Calculated properties

Calculations on Rb2BaThSe4 (No. 10) with HSE06 yield a theoretical bandgap of 2.71 eV.